mBEEF gives a (001)-oriented ZrNbSb surface [I4/mmm] (7.4 Å thin film) a work function Φ of 3.34 eV.

r²SCAN predicts that Pt$_2$NiCuAl$_6$ [P3m1] has a unit-cell parameter a of 4.156 Å, a lattice parameter c of 10.08 Å, a crystal density of 7.423 g/cm³, an average nearest-neighbour interatomic distance of 2.466 Å and a smallest interatomic separation of 2.373 Å.

HSE06 predicts that an O-for-P substitution in ZnSnPSb [I2$_1$2$_1$2$_1$] (1-in-8 replacement) has a substitution energy of -0.05 eV.

HSE06 gives a (0001)-oriented TaPd$_3$ surface [P6$_3$/mmc] (11.5 Å thin film) an electronic density of states near the Fermi level (within about 0.2 eV) of 0.318 states/eV per atom.

vdW-DF2 predicts that the (101) surface of La2Pt2Au [P4/mbm] (12.1 Å film) (remark: doubtful) has an electronic density of states near the Fermi level (within about 0.2 eV) of 0.612 states/eV per atom.

r²SCAN predicts that a (010)-oriented NiWO$_4$ surface [P2$_1$/c] (7.0 Å thin film) has a largest atomic spin magnetic moment of 1.661 μ_B.

PBEsol gives the (001) surface of SrCuInSe3 [P21/m] (17.0 Å film) a valence band maximum below the vacuum level of 4.81 eV.

PBEsol gives CaO$_2$ [Immm] a volume per atom of 12.5 Å^3/atom.

HSE06 gives a neutral vacancy on the Ga sublattice in IrZnGa [P$\bar{6}$2m] (27-atom supercell, referenced to the pure elements) (remark: doubtful: it includes the strain energy of another functional's geometry) a defect formation enthalpy ΔH$_f$ of 2.16 eV.

HSE06 gives Li$_5$CuO$_4$ [P$\bar{1}$] a calculated lowest direct bandgap of 2.840 eV.

HSE12s predicts that a (110)-oriented Ca$_2$Mg$_3$La surface [P4/mmm] (11.0 Å thin film) has an electronic density of states near the Fermi level (within about 0.2 eV) of 0.859 states/eV per atom.

PBEsol gives Fe$_3$InPb$_2$ [Cmmm] a longitudinal sound velocity v$_l$ (polycrystalline) of 3.844 km s⁻¹, a polycrystalline shear wave velocity of 2.143 km s⁻¹ and a Debye characteristic temperature from elastic data of 268.6 K.

rev-vdW-DF2 gives an As-for-Hg substitution (site 1 of 2) in Cd$_4$Hg$_2$SSe$_5$ [R3] (1-in-4 replacement) a calculated widest gap in the density of states around E$_F$ of 0.586 eV and a calculated ε(lowest unoccupied) − ε(highest occupied) of 0.000 eV.

r2SCAN-L predicts that a neutral Y vacancy in Y2VIr3 [R-3m] (24-atom cell, from the pure elements) (remark: doubtful: it includes the strain energy of another functional's geometry) has a defect formation enthalpy ΔH$_f$ of 2.92 eV.

LDA predicts that Y2AgSe [Cmcm] has an electronic density of states near the Fermi level (within about 0.2 eV) of 0.566 states/eV per atom.

PBEsol gives a nanosheet of In2SSeTe (remark: doubtful) a work function Φ of 4.82 eV.